Computed values

With transition-state theory on r²SCAN+rVV10, we obtain for the reaction O-SiH2(NEt2)* + N2O → O-SiH(NEt2)(OH)* + N2 (oxidant's insertion; following O-H* + SiH2(NEt2)2 → O-SiH2(NEt2)* + HNEt2; the grafted Si is bonded to one O of the surface) on hydroxylated (101) surface of α-cristobalite SiO2, 4.9 OH nm⁻², all single silanols (1.63 nm² simulation cell) (remark: not checked against measurements) a log rate (base 10, s⁻¹ per free site) with the gas at 1 Torr as the initial state, at 100 °C of -20.7, a log rate (base 10, s⁻¹ per free site) with the gas at 1 Torr as the initial state, at 200 °C of -15.7, a log rate (base 10, s⁻¹ per free site) with the gas at 1 Torr as the initial state, at 300 °C of -12.4, a log rate (base 10, s⁻¹ per free site) with the gas at 1 Torr as the initial state, at 400 °C of -10.1, a log10 k_ads→TS (k in s⁻¹) at 100 °C of -14.2 and a log10 k_ads→TS (k in s⁻¹) at 200 °C of -8.6.
Calculations on the reaction PH3(g) → PH2* + H* (dissociative adsorption; PH2 goes to the Si rest atom and H to the Si adatom) at an adatom and the nearest rest atom (bare Si and bare Si) on clean Si(111)-2x2, adatom model (1.54 nm² simulation cell) with transition-state theory on r²SCAN+rVV10 (remark: this method missed its lab check on barriers; the path was followed in a higher electronic state) yield a log rate (base 10, s⁻¹ per free site) with the gas at 1 Torr as the initial state, at 400 °C of 4.1, a log rate (base 10, s⁻¹ per free site) with the gas at 1 Torr as the initial state, at 600 °C of 3.6, a log rate (base 10, s⁻¹ per free site) with the gas at 1 Torr as the initial state, at 800 °C of 3.3 and a log rate (base 10, s⁻¹ per free site) with the gas at 1 Torr as the initial state, at 1000 °C of 3.2.